Relaxed structures from a DFT study of these cases:
- an N dangling bond (backed by three Ga) with added F near the interface of Al2O3 on GaN(0001)
- an N dangling bond (backed by three Ga) near the interface of Al2O3 on GaN(0001)

They can include metastable forms and reference structures, such as a clean host or a free molecule. Learned potentials proposed many of the starting structures, and made any amorphous part.

A periodic cell (Al52FGa75H3N75O79, charge -2), relaxed in r2SCAN:
285
Lattice="11.4785 0 0 -0.4415 11.47 0 -0.3313 -0.3754 23.6772" pbc="T T T"
N 5.641 3.252 0.021
N 2.545 3.972 0.029
N 0.792 10.067 0.042
N 7.881 5.507 0.079
N 6.539 0.18 0.246
N 8.759 2.471 0.155
N 10.964 4.791 0.175
N 4.744 6.263 0.199
N 6.952 8.558 0.176
N 3.898 9.369 0.201
N 0.312 1.676 0.288
N 1.684 7.05 0.269
N 10.037 7.834 0.318
N 9.149 10.886 0.306
Ga 5.14 1.489 0.65
Ga 2.071 2.169 0.646
Ga 7.386 3.742 0.715
Ga 4.298 4.445 0.733
Ga 2.534 10.647 0.726
Ga 10.539 2.955 0.784
Ga 1.264 5.209 0.781
Ga 9.591 6.002 0.84
Ga 6.554 6.747 0.785
Ga 3.476 7.577 0.826
Ga 0.343 8.356 0.843
Ga 5.658 9.839 0.831
Ga 10.98 11.397 0.778
Ga 8.307 0.741 0.86
Ga 8.679 9.096 0.901
N 5.184 1.44 2.667
N 2.128 2.206 2.699
N 7.398 3.734 2.715
N 4.304 4.489 2.718
N 1.238 5.255 2.746
N 2.536 10.623 2.711
N 8.285 0.694 2.797
N 10.487 2.988 2.776
N 9.613 6.021 2.79
N 6.528 6.786 2.753
N 3.436 7.564 2.77
N 0.354 8.32 2.785
N 8.713 9.088 2.829
N 5.643 9.857 2.776
N 10.944 11.345 2.773
Ga 3.426 0.942 3.335
Ga 0.356 1.69 3.31
Ga 5.633 3.213 3.327
Ga 6.503 0.191 3.366
Ga 8.73 2.487 3.388
Ga 2.55 3.962 3.362
Ga 10.949 4.747 3.394
Ga 7.84 5.501 3.379
Ga 4.757 6.266 3.356
Ga 1.672 7.032 3.392
Ga 10.057 7.808 3.401
Ga 6.948 8.568 3.412
Ga 3.86 9.362 3.369
Ga 0.791 10.109 3.402
Ga 9.18 10.883 3.405
N 6.511 0.178 5.327
N 3.421 0.927 5.314
N 0.341 1.685 5.316
N 5.636 3.22 5.304
N 2.536 3.981 5.337
N 7.842 5.514 5.338
N 4.753 6.284 5.322
N 3.861 9.35 5.331
N 8.729 2.465 5.355
N 10.94 4.75 5.362
N 1.659 7.035 5.351
N 10.055 7.805 5.358
N 6.957 8.583 5.362
N 0.782 10.095 5.359
N 9.172 10.875 5.364
Ga 5.178 1.444 5.949
Ga 4.308 4.494 5.93
Ga 11.386 -0.086 5.981
Ga 8.28 0.676 5.969
Ga 2.093 2.192 5.963
Ga 10.509 2.954 5.971
Ga 7.396 3.732 5.962
Ga 1.221 5.255 5.994
Ga 9.607 6.019 5.975
Ga 6.52 6.791 5.96
Ga 3.426 7.561 5.952
Ga 0.34 8.315 5.99
Ga 8.737 9.088 5.982
Ga 5.625 9.867 5.96
Ga 2.539 10.624 5.973
N -0.085 -0.106 7.949
N 8.281 0.662 7.928
N 5.165 1.446 7.903
N 2.086 2.192 7.939
N 10.508 2.945 7.946
N 7.4 3.735 7.92
N 4.305 4.506 7.881
N 9.595 6.014 7.931
N 6.528 6.809 7.911
N 3.417 7.566 7.909
N 0.337 8.302 7.949
N 8.751 9.081 7.937
N 5.621 9.877 7.913
N 2.524 10.62 7.928
N 1.207 5.254 7.972
Ga 8.728 2.446 8.544
Ga 5.62 3.227 8.514
Ga 2.56 3.97 8.541
Ga 4.756 6.293 8.5
Ga 6.963 8.614 8.526
Ga 3.853 9.358 8.543
Ga 6.5 0.198 8.56
Ga 3.412 0.922 8.579
Ga 0.335 1.659 8.623
Ga 10.893 4.739 8.582
Ga 7.831 5.524 8.568
Ga 1.667 7.049 8.581
Ga 10.055 7.781 8.593
Ga 0.779 10.075 8.61
Ga 9.185 10.872 8.579
N 5.61 3.247 10.445
N 4.766 6.312 10.428
N 6.472 0.249 10.507
N 3.387 0.913 10.535
N 8.725 2.447 10.486
N 2.587 3.969 10.504
N 7.799 5.531 10.534
N 10.055 7.747 10.546
N 6.967 8.667 10.46
N 3.841 9.371 10.483
N 9.202 10.877 10.525
N 0.325 1.622 10.622
N 10.86 4.737 10.56
N 1.685 7.021 10.567
N 0.789 10.007 10.573
Ga 1.209 5.207 11.009
Ga 10.462 2.92 11.149
Ga 7.375 3.713 11.054
Ga 4.357 4.55 11.084
Ga 6.495 6.87 11.085
Ga 3.474 7.587 11.09
Ga 8.756 9.103 11.101
Ga 5.611 9.929 11.082
Ga 8.268 0.66 11.18
Ga 5.128 1.51 11.175
Ga 2.106 2.199 11.181
Ga 2.52 10.601 11.212
Ga 9.524 6.017 11.288
Ga 0.325 8.229 11.264
Ga -0.526 11.253 11.298
H 8.299 0.586 12.71
O 1.082 5.013 12.838
O 6.554 7.393 12.848
O 7.285 3.353 12.871
O 4.741 4.763 12.942
O 3.867 7.534 12.893
O 9.042 8.95 12.925
O 5.289 10.047 12.89
O 4.757 1.911 12.96
O 1.835 2.436 13.008
O 10.381 3 13.085
O 9.028 6.131 13.141
O -0.273 10.658 13.078
O 2.515 10.818 13.088
O 0.209 7.819 13.156
Al 8.114 7.663 13.685
Al 5.58 3.285 13.769
Al 0.515 3.563 13.788
Al 5.27 8.438 13.823
Al 8.7 2.91 13.891
Al 4.034 6.095 13.912
Al 0.839 6.362 13.95
Al 4.107 10.966 13.983
Al 10.537 9.178 14.089
Al 1.089 11.086 14.312
Al 2.855 2.347 14.481
O 8.617 1.327 14.724
O 2.439 6.167 14.75
O 6.937 8.654 14.849
O -0.27 5.234 14.864
Al 9.362 5.752 14.928
O 4.125 3.514 15.028
O 4.243 9.47 14.991
O 5.525 0.505 15.055
O 0.388 0.771 15.121
O 5.061 6.89 15.071
O 9.627 7.653 15.092
O 3.069 0.695 15.186
O 6.661 2.988 15.223
O 8.955 4.045 15.163
O 0.666 9.561 15.221
O 9.409 10.272 15.208
O 1.39 3.101 15.307
Al 10.123 0.531 15.35
Al 7.017 1.191 15.621
O 7.521 5.984 15.62
Al 7.935 9.667 15.943
Al 6.48 7.346 16.132
Al 7.447 4.258 16.259
Al 2.457 6.509 16.493
Al 4.486 0.863 16.565
Al 0.629 1.985 16.6
O 7.242 11.115 16.579
O 10.287 1.599 16.741
Al -0.126 5.158 16.689
Al 4.074 9.203 16.687
Al 4.301 3.936 16.755
O 0.738 6.679 16.802
O 2.641 8.215 16.799
O 9.725 5.865 16.92
Al 0.936 8.938 16.869
Al 9.574 7.645 17.037
O 7.927 8.286 17.067
O 6.163 1.475 17.239
O 5.902 4.584 17.304
O 3.812 2.36 17.394
O 3.174 5.194 17.411
O 5.327 8.087 17.364
O 10.703 8.939 17.426
O 0.166 3.632 17.492
O 3.989 10.776 17.507
O 8.489 3.862 17.752
O 1.413 1.188 17.931
Al 9.526 2.485 18.026
Al 7.146 0.383 18.111
O 1.513 9.752 18.418
Al 9.05 5.408 18.676
O 8.521 1.195 18.751
O 9.65 7.248 18.978
Al 1.53 -0.087 19.122
Al 5.942 4.718 19.129
Al 5.051 7.707 19.08
Al 10.252 9.329 19.125
Al 3.559 2.37 19.183
O 10.709 5.027 19.3
O 8.655 10.129 19.349
O 5.898 10.835 19.297
O -0.65 11.027 19.334
Al 0.338 3.539 19.39
O 2.221 3.593 19.419
Al 2.922 5.313 19.43
O 4.649 6.027 19.383
O 1.649 6.62 19.424
O 3.72 8.823 19.441
Al 4.076 10.668 19.439
O 10.578 2.261 19.464
O 3.362 0.618 19.584
O 5.023 3.317 19.631
Al 9.894 0.553 19.708
O 7.549 5.261 19.696
Al 1.917 8.437 19.674
Al -0.231 6.672 19.826
Al 7.102 9.72 19.908
O 6.471 8.132 19.958
O 0.084 8.475 20.081
O 1.252 10.88 20.991
O 0.536 3.951 21.215
O 3.08 5.081 21.293
O 3.939 10.622 21.336
O 9.329 0.642 21.415
O 6.843 2.12 21.364
F 1.526 1.754 21.534
O 3.728 2.318 21.466
O 10.699 6.345 21.542
O 2.031 8.464 21.515
Al 3.013 0.544 21.637
Al 5.382 2.981 21.619
O 8.989 3.904 21.602
O 5.839 4.815 21.593
Al 7.616 5.155 21.68
O 7.985 6.943 21.749
O 7.249 9.771 21.671
Al 2.214 3.465 21.759
O 4.814 7.636 21.761
O 10.011 9.256 21.751
Al 0.484 9.495 21.776
Al 6.601 8.088 21.914
Al 8.433 2.16 21.955
Al 10.61 4.577 21.997
Al 4.46 5.883 22.016
Al 3.625 9 22.014
Al 9.585 7.55 22.172
Al 8.784 10.502 22.166
H 6.243 -0.232 22.902
H 1.374 6.715 22.925
N 3.081 0.525 23.638

A periodic cell (Al52FGa75H3N75O79, charge -2), relaxed in r2SCAN:
285
Lattice="11.4785 0 0 -0.4415 11.47 0 -0.3313 -0.3754 23.6772" pbc="T T T"
N 5.564 3.256 0.003
N 8.707 2.461 0.131
N 2.513 4.026 0.093
N 7.836 5.482 0.076
N 0.785 10.096 0.101
N 6.527 0.176 0.249
N 10.929 4.782 0.16
N 4.728 6.281 0.204
N 6.949 8.555 0.176
N 3.887 9.373 0.202
N 1.66 7.066 0.275
N 10.021 7.795 0.337
N 9.168 10.889 0.295
N 0.329 1.73 0.371
Ga 5.138 1.489 0.676
Ga 2.086 2.192 0.686
Ga 7.333 3.725 0.701
Ga 8.309 0.716 0.838
Ga 10.492 2.963 0.775
Ga 4.284 4.476 0.771
Ga 1.201 5.24 0.816
Ga 9.553 5.979 0.842
Ga 6.545 6.754 0.788
Ga 3.453 7.589 0.833
Ga 0.317 8.375 0.839
Ga 5.654 9.833 0.83
Ga 2.525 10.643 0.754
Ga 10.975 11.43 0.796
Ga 8.688 9.107 0.875
N 5.178 1.444 2.68
N 2.137 2.219 2.722
N 7.371 3.731 2.708
N 4.293 4.504 2.74
N 2.533 10.631 2.732
N 8.277 0.692 2.787
N 10.458 2.998 2.778
N 1.21 5.266 2.767
N 9.59 6.016 2.793
N 6.517 6.791 2.756
N 3.42 7.571 2.777
N 0.339 8.329 2.789
N 8.707 9.095 2.818
N 5.634 9.858 2.777
N 10.936 11.36 2.794
Ga 0.343 1.708 3.299
Ga 5.619 3.217 3.342
Ga 6.502 0.19 3.366
Ga 3.423 0.946 3.356
Ga 8.708 2.484 3.385
Ga 2.536 3.98 3.377
Ga 10.921 4.749 3.407
Ga 7.821 5.497 3.379
Ga 4.748 6.282 3.366
Ga 1.652 7.047 3.4
Ga 10.041 7.81 3.391
Ga 6.947 8.575 3.407
Ga 3.855 9.367 3.378
Ga 0.779 10.117 3.406
Ga 9.172 10.887 3.402
N 6.505 0.182 5.329
N 3.417 0.933 5.329
N 0.336 1.696 5.316
N 5.628 3.224 5.314
N 2.529 3.992 5.348
N 7.832 5.515 5.339
N 4.747 6.293 5.33
N 3.857 9.356 5.339
N 8.718 2.466 5.356
N 10.93 4.755 5.371
N 1.651 7.043 5.358
N 10.047 7.809 5.356
N 6.953 8.589 5.362
N 0.776 10.101 5.365
N 9.164 10.88 5.367
Ga 4.304 4.501 5.935
Ga 11.379 -0.078 5.976
Ga 8.274 0.678 5.974
Ga 5.175 1.446 5.957
Ga 2.085 2.199 5.965
Ga 10.499 2.957 5.97
Ga 7.391 3.735 5.967
Ga 1.211 5.263 5.997
Ga 9.597 6.025 5.974
Ga 6.518 6.799 5.959
Ga 3.418 7.568 5.955
Ga 0.33 8.321 5.99
Ga 8.733 9.093 5.981
Ga 5.624 9.872 5.964
Ga 2.532 10.627 5.979
N -0.089 -0.101 7.947
N 8.277 0.666 7.936
N 5.166 1.449 7.91
N 2.086 2.196 7.942
N 10.506 2.95 7.946
N 7.401 3.738 7.925
N 4.308 4.511 7.885
N 9.594 6.019 7.932
N 6.531 6.816 7.91
N 3.415 7.572 7.909
N 8.752 9.087 7.938
N 5.622 9.885 7.92
N 2.522 10.624 7.934
N 1.206 5.26 7.974
N 0.334 8.307 7.951
Ga 8.73 2.449 8.548
Ga 5.622 3.229 8.517
Ga 2.562 3.977 8.535
Ga 4.758 6.302 8.493
Ga 6.965 8.619 8.527
Ga 3.854 9.361 8.543
Ga 6.498 0.204 8.574
Ga 3.413 0.926 8.578
Ga 0.333 1.663 8.616
Ga 10.893 4.744 8.581
Ga 7.831 5.529 8.568
Ga 1.667 7.056 8.58
Ga 10.053 7.785 8.591
Ga 0.775 10.081 8.608
Ga 9.184 10.877 8.582
N 4.773 6.324 10.416
N 6.467 0.261 10.53
N 3.391 0.915 10.538
N 8.737 2.45 10.491
N 5.62 3.246 10.45
N 2.597 3.974 10.495
N 7.804 5.533 10.534
N 10.057 7.749 10.545
N 6.973 8.671 10.462
N 3.847 9.373 10.482
N 9.205 10.882 10.533
N 0.328 1.624 10.613
N 10.869 4.741 10.561
N 1.693 7.027 10.566
N 0.789 10.012 10.574
Ga 1.22 5.212 11
Ga 10.476 2.924 11.147
Ga 7.387 3.715 11.05
Ga 4.37 4.561 11.068
Ga 6.501 6.871 11.085
Ga 3.484 7.59 11.094
Ga 8.761 9.106 11.103
Ga 5.616 9.929 11.082
Ga 8.272 0.667 11.189
Ga 5.113 1.526 11.194
Ga 2.106 2.205 11.16
Ga 2.526 10.598 11.202
Ga 9.531 6.018 11.287
Ga 0.328 8.23 11.255
Ga -0.52 11.261 11.302
H 8.309 0.602 12.722
O 1.127 5.012 12.83
O 6.582 7.388 12.847
O 7.318 3.338 12.87
O 4.82 4.811 12.895
O 3.892 7.525 12.893
O 9.065 8.953 12.926
O 5.306 10.027 12.89
O 4.685 2.008 12.981
O 1.849 2.421 12.986
O 10.426 2.995 13.087
O 9.046 6.122 13.143
O 0.219 7.822 13.147
O -0.256 10.686 13.092
O 2.542 10.793 13.077
Al 8.142 7.659 13.684
Al 5.627 3.343 13.756
Al 0.572 3.559 13.785
Al 5.298 8.419 13.821
Al 8.751 2.908 13.885
Al 4.06 6.078 13.911
Al 0.862 6.365 13.932
Al 4.126 10.93 13.991
Al 10.561 9.175 14.087
Al 1.136 11.07 14.302
Al 2.983 2.349 14.382
O 8.697 1.339 14.747
O 2.456 6.192 14.737
O -0.236 5.229 14.847
O 6.962 8.639 14.847
Al 9.38 5.748 14.936
O 5.598 0.498 14.987
O 4.158 3.638 14.963
O 4.268 9.447 14.994
O 3.159 0.687 15.141
O 5.081 6.877 15.077
O 9.628 7.648 15.091
O 0.494 0.738 15.193
O 6.677 2.987 15.222
O 8.973 4.042 15.159
O 0.701 9.543 15.209
O 9.456 10.272 15.207
O 1.483 3.089 15.284
Al 10.208 0.523 15.364
Al 7.075 1.183 15.593
O 7.53 5.969 15.646
Al 7.979 9.648 15.926
Al 6.5 7.343 16.144
Al 7.466 4.247 16.274
Al 4.568 0.858 16.505
Al 2.481 6.534 16.474
O 7.269 11.093 16.54
Al 0.726 2.03 16.605
Al 4.338 3.991 16.697
Al -0.096 5.174 16.663
Al 4.103 9.195 16.69
O 10.404 1.582 16.755
O 0.763 6.694 16.795
O 2.656 8.232 16.817
O 9.756 5.84 16.901
Al 0.951 8.932 16.863
Al 9.573 7.611 17.073
O 7.941 8.286 17.071
O 6.201 1.454 17.207
O 3.855 2.385 17.233
O 5.919 4.554 17.34
O 3.207 5.225 17.383
O 5.341 8.077 17.374
O 10.709 8.92 17.403
O 0.174 3.646 17.459
O 4.046 10.783 17.471
O 8.523 3.846 17.743
Al 9.569 2.475 17.987
Al 7.182 0.353 18.072
O 1.598 1.416 18.086
O 1.53 9.825 18.396
O 8.557 1.184 18.659
Al 9.05 5.362 18.702
Al 3.307 2.339 18.922
O 9.626 7.16 18.96
Al 1.594 -0.031 19.145
Al 5.066 7.728 19.1
Al 10.317 9.421 19.07
Al 5.87 4.671 19.173
O -0.604 11.12 19.231
O 2.156 3.698 19.347
O 8.718 10.146 19.35
O 5.964 10.817 19.281
O 10.582 2.261 19.449
Al 0.338 3.526 19.365
O 10.732 4.991 19.35
Al 2.924 5.346 19.399
O 4.637 6.05 19.393
O 1.66 6.66 19.444
O 3.728 8.858 19.441
Al 4.154 10.687 19.401
O 3.52 0.657 19.554
O 4.776 3.332 19.642
Al 9.877 0.572 19.713
O 7.513 5.184 19.699
Al 1.896 8.49 19.682
Al -0.246 6.692 19.823
Al 7.172 9.729 19.946
O 6.494 8.15 19.968
O 0.071 8.502 19.984
O 1.341 11.126 20.976
O 9.031 0.659 21.295
O 6.663 2.178 21.337
O 0.53 3.676 21.285
O 3.035 5.157 21.317
O 4.035 10.632 21.349
O 10.73 6.25 21.54
O 1.967 8.675 21.497
O 3.397 2.316 21.558
Al 5.177 3.001 21.556
O 8.936 3.852 21.59
O 5.76 4.81 21.555
Al 3.213 0.476 21.667
Al 7.562 5.104 21.667
O 9.977 9.046 21.736
O 7.341 9.747 21.692
O 7.958 6.869 21.755
O 4.805 7.667 21.752
Al 0.358 9.771 21.829
F 11.097 -0.264 21.939
Al 8.267 2.137 21.919
Al 2.209 3.657 21.886
Al 6.636 8.097 21.915
Al 10.585 4.474 21.969
Al 4.45 5.932 22.025
Al 3.61 9.019 22.015
Al 8.95 10.518 22.124
Al 9.579 7.425 22.186
H 6.239 -0.244 22.905
H 1.326 6.731 22.931
N 3.084 0.519 23.647

A periodic cell (Al52FGa75H3N75O79, charge -1, net moment 1 μB), relaxed in r2SCAN:
285
Lattice="11.4785 0 0 -0.4415 11.47 0 -0.3313 -0.3754 23.6772" pbc="T T T"
N 5.578 3.26 -0.001
N 8.719 2.457 0.106
N 2.52 4.02 0.084
N 10.938 4.789 0.133
N 7.85 5.496 0.06
N 0.806 10.099 0.14
N 6.536 0.176 0.238
N 4.736 6.283 0.19
N 6.954 8.557 0.164
N 3.893 9.376 0.191
N 1.673 7.062 0.259
N 10.041 7.823 0.297
N 9.167 10.885 0.308
N 0.342 1.725 0.503
Ga 5.164 1.495 0.676
Ga 2.185 2.21 0.707
Ga 7.341 3.741 0.685
Ga 8.307 0.717 0.841
Ga 10.434 3.03 0.783
Ga 4.303 4.486 0.762
Ga 1.21 5.245 0.804
Ga 9.562 6.01 0.813
Ga 6.55 6.757 0.779
Ga 3.465 7.59 0.824
Ga 0.336 8.361 0.842
Ga 5.66 9.831 0.822
Ga 2.553 10.641 0.773
Ga 8.684 9.095 0.871
Ga 10.961 11.341 0.851
N 5.182 1.446 2.675
N 2.122 2.211 2.703
N 7.386 3.731 2.692
N 4.297 4.5 2.729
N 6.522 6.79 2.745
N 2.543 10.631 2.739
N 8.281 0.693 2.783
N 10.478 2.986 2.754
N 1.217 5.266 2.752
N 9.602 6.019 2.768
N 3.426 7.571 2.767
N 0.345 8.328 2.786
N 8.715 9.091 2.811
N 5.642 9.858 2.767
N 10.943 11.368 2.809
Ga 5.63 3.22 3.338
Ga 6.504 0.188 3.369
Ga 3.434 0.941 3.361
Ga 0.345 1.704 3.362
Ga 8.709 2.482 3.384
Ga 2.541 3.987 3.373
Ga 10.931 4.759 3.399
Ga 7.831 5.501 3.368
Ga 4.755 6.282 3.363
Ga 1.663 7.046 3.4
Ga 10.048 7.808 3.395
Ga 6.952 8.572 3.405
Ga 3.867 9.362 3.383
Ga 0.794 10.108 3.418
Ga 9.164 10.881 3.412
N 6.509 0.182 5.325
N 3.419 0.937 5.322
N 0.34 1.697 5.331
N 8.728 2.467 5.345
N 5.635 3.224 5.304
N 2.532 3.987 5.334
N 7.839 5.516 5.325
N 4.751 6.291 5.321
N 3.862 9.356 5.337
N 10.934 4.751 5.355
N 1.657 7.04 5.351
N 10.053 7.807 5.351
N 6.958 8.588 5.355
N 0.78 10.101 5.365
N 9.169 10.879 5.365
Ga 4.309 4.501 5.932
Ga 11.381 -0.085 5.991
Ga 8.277 0.679 5.976
Ga 5.181 1.448 5.957
Ga 2.095 2.201 5.981
Ga 10.499 2.963 5.985
Ga 7.396 3.737 5.963
Ga 1.216 5.261 5.997
Ga 9.601 6.024 5.974
Ga 6.522 6.797 5.956
Ga 3.424 7.567 5.957
Ga 0.335 8.317 5.994
Ga 8.735 9.089 5.984
Ga 5.629 9.871 5.968
Ga 2.539 10.627 5.983
N 8.28 0.667 7.931
N 5.168 1.449 7.905
N 2.089 2.197 7.943
N 10.509 2.951 7.947
N 7.404 3.737 7.916
N 4.309 4.51 7.878
N 9.598 6.017 7.926
N 6.533 6.814 7.902
N 3.418 7.571 7.906
N 0.338 8.307 7.948
N 8.755 9.086 7.935
N 5.625 9.884 7.917
N 2.526 10.625 7.932
N -0.086 -0.1 7.95
N 1.208 5.258 7.967
Ga 5.625 3.23 8.516
Ga 2.565 3.978 8.542
Ga 4.761 6.301 8.492
Ga 6.968 8.616 8.527
Ga 3.857 9.359 8.545
Ga 6.499 0.203 8.576
Ga 3.417 0.927 8.585
Ga 0.337 1.663 8.625
Ga 8.73 2.449 8.55
Ga 10.896 4.746 8.586
Ga 7.833 5.528 8.566
Ga 1.67 7.054 8.582
Ga 10.056 7.785 8.593
Ga 0.78 10.079 8.612
Ga 9.184 10.876 8.585
N 5.62 3.248 10.444
N 4.773 6.322 10.412
N 6.468 0.257 10.529
N 3.391 0.918 10.539
N 8.736 2.449 10.488
N 2.597 3.974 10.498
N 7.806 5.532 10.527
N 10.06 7.749 10.543
N 6.975 8.668 10.457
N 3.846 9.37 10.482
N 9.204 10.882 10.53
N 0.332 1.626 10.616
N 10.871 4.742 10.562
N 1.692 7.027 10.563
N 0.791 10.012 10.573
Ga 7.386 3.716 11.05
Ga 1.222 5.213 11.005
Ga 10.475 2.924 11.147
Ga 4.37 4.561 11.072
Ga 6.5 6.867 11.081
Ga 3.483 7.585 11.098
Ga 8.761 9.104 11.101
Ga 5.618 9.924 11.08
Ga 8.271 0.667 11.188
Ga 5.117 1.528 11.195
Ga 2.109 2.207 11.175
Ga 2.528 10.601 11.201
Ga 9.53 6.018 11.285
Ga 0.33 8.231 11.256
Ga -0.521 11.261 11.298
H 8.311 0.605 12.72
O 1.135 5.02 12.836
O 6.574 7.382 12.841
O 7.313 3.345 12.869
O 4.804 4.811 12.899
O 3.873 7.509 12.898
O 9.06 8.948 12.922
O 5.305 10.006 12.889
O 4.695 2.008 12.971
O 1.838 2.431 13.003
O 10.416 2.998 13.081
O 9.037 6.121 13.136
O -0.26 10.686 13.085
O 2.543 10.809 13.076
O 0.221 7.832 13.153
Al 8.132 7.657 13.679
Al 5.615 3.345 13.75
Al 0.552 3.571 13.789
Al 5.288 8.394 13.82
Al 8.743 2.903 13.877
Al 4.033 6.066 13.929
Al 0.854 6.37 13.936
Al 4.13 10.902 13.976
Al 10.556 9.177 14.08
Al 1.129 11.099 14.289
Al 2.946 2.368 14.417
O 8.678 1.337 14.745
O -0.257 5.221 14.83
O 2.433 6.202 14.77
O 6.954 8.63 14.846
Al 9.362 5.742 14.925
O 5.57 0.484 14.982
O 4.137 3.65 14.965
O 4.244 9.427 14.989
O 5.075 6.869 15.075
O 9.639 7.638 15.089
O 3.116 0.707 15.163
O 0.46 0.759 15.164
O 6.657 2.983 15.22
O 8.973 4.026 15.16
O 0.704 9.587 15.215
O 9.442 10.256 15.2
O 1.445 3.106 15.311
Al 10.179 0.506 15.354
Al 7.05 1.176 15.583
O 7.522 5.958 15.623
Al 7.967 9.638 15.93
Al 6.496 7.33 16.139
Al 7.464 4.238 16.267
Al 4.54 0.847 16.495
Al 2.431 6.515 16.518
O 7.254 11.088 16.534
Al 0.69 1.994 16.602
Al -0.137 5.105 16.642
Al 4.34 3.991 16.698
Al 4.073 9.172 16.683
O 10.382 1.491 16.791
O 2.598 8.231 16.844
O 9.733 5.822 16.896
O 0.74 6.569 16.887
Al 0.954 9.06 16.885
Al 9.593 7.604 17.053
O 7.946 8.265 17.064
O 6.171 1.443 17.197
O 3.838 2.385 17.232
O 5.922 4.555 17.337
O 3.224 5.222 17.407
O 5.323 8.068 17.372
O 10.717 8.934 17.399
O 0.071 3.579 17.467
O 4.02 10.767 17.464
O 8.511 3.835 17.743
Al 9.581 2.477 17.979
Al 7.166 0.356 18.062
O 1.567 1.411 18.098
O 1.542 9.878 18.429
O 8.525 1.205 18.662
Al 9.049 5.359 18.684
Al 3.305 2.342 18.918
O 9.632 7.15 18.946
Al 5.063 7.729 19.101
Al 10.3 9.384 19.086
Al 1.57 -0.006 19.188
Al 5.879 4.676 19.161
O 8.697 10.147 19.296
O 5.948 10.822 19.276
O -0.612 11.082 19.33
Al 0.325 3.489 19.367
O 2.142 3.687 19.352
O 10.721 4.96 19.376
Al 2.943 5.332 19.39
O 4.653 6.05 19.413
Al 4.137 10.684 19.38
O 10.568 2.231 19.464
O 1.698 6.643 19.472
O 3.72 8.853 19.457
O 3.51 0.666 19.568
O 4.773 3.344 19.639
Al 9.846 0.551 19.673
O 7.517 5.194 19.696
Al 1.887 8.48 19.68
Al -0.217 6.664 19.777
O 0.082 8.446 19.915
Al 7.166 9.742 19.936
O 6.487 8.163 19.973
O 1.756 -0.266 21.028
O 9.059 0.653 21.288
O 6.662 2.158 21.331
O 0.528 3.641 21.301
O 3.049 5.146 21.319
O 4.036 10.64 21.346
Al 5.191 3.01 21.542
O 10.756 6.271 21.523
O 1.94 8.737 21.496
O 3.418 2.325 21.569
O 8.938 3.858 21.581
O 5.78 4.811 21.558
Al 7.579 5.13 21.645
Al 3.243 0.495 21.653
O 7.995 6.899 21.738
O 10.05 9.129 21.698
O 7.382 9.747 21.683
O 4.806 7.675 21.754
Al 8.273 2.142 21.883
Al 2.219 3.657 21.867
Al 10.589 4.497 21.926
Al 6.648 8.105 21.902
Al 0.386 9.85 21.883
Al 4.463 5.935 22.006
Al 3.607 9.027 21.997
Al 9.623 7.479 22.136
Al 8.965 10.549 22.139
F 11.125 -0.152 22.171
H 6.247 -0.237 22.893
H 1.33 6.732 22.916
N 3.099 0.521 23.651
